First-principles data

compound; symmetry; case; functional; remark; surface energy [J/m2]
LaTi2Rh2; I4/mmm; (100) surface, 8.5 Å film; WC; doubtful: it includes the strain energy of another functional's geometry; 1.7